formula; symmetry; system; theory; remark; result
Ca20Si8O33(CO3)3; P1; -; DFT (r2SCAN); -; theoretical band-gap energy 3.99 eV
AgIn3Te2Se3; P1; -; r2SCAN+rVV10; -; cell volume per atom 30.6 Å³ per atom
Ba2La8Al2Sb2O3; I4/mmm; -; r2SCAN+rVV10; -; bulk elastic modulus 59 GPa
YB2C2; Pbam; -; DFT (r2SCAN); -; cell volume per atom 10.5 Å³ per atom
Y3MoO6; R-3; -; r2SCAN+U; -; "modulus of elasticity in shear 61 GPa; Young's modulus of elasticity 162 GPa"
delafossite LaCuO2; R-3m; nitrogen incorporated on the oxygen sublattice (NO); r2SCAN, against HSE06's band edges; -; "donor ionization energy 2.93 eV; acceptor level above the VBM 1.72 eV; trap depth of the deepest defect level, relative to the nearest band edge 1.72 eV; acceptor PL peak energy 1.52 eV; classical barrier for nonradiative carrier capture 0.92 eV"
gamma-Si3N4; Fd-3m; -; hybrid DFT (HSE06); -; magnetic moment per atom 0.00 Bohr magnetons per atom
Ba11Bi4Te5; Cc; -; r2SCAN+rVV10; -; "density ρ 5.77 g/cc; signed distance to the hull of all other phases (positive above) 58 meV/atom; cohesive energy E_c 3.98 eV per atom"
Ba5P3; Cmcm; -; r2SCAN+rVV10; -; "density ρ 3.45 g/cc; signed distance to the hull of all other phases (positive above) 115 meV/atom; cohesive energy E_c 3.80 eV per atom; D(E_F) 0.27 per eV per atom"
Bi6RhThO8(NO3)8; Cm; (010) slab; r2SCAN+rVV10; perhaps lowered by a distortion; surface formation energy 0.63 J/m²
fluorite-type CoSi2; Fm-3m; (111) slab, nonmagnetic calculation; DFT-PBEsol; -; surface formation energy 1.70 J/m²
CsSi3BP4; P21/m; (001) surface; r2SCAN+rVV10; -; "ionization potential (semilocal DFT) 1.54 eV; electron affinity E_ea calculated with a semilocal XC functional -0.12 eV"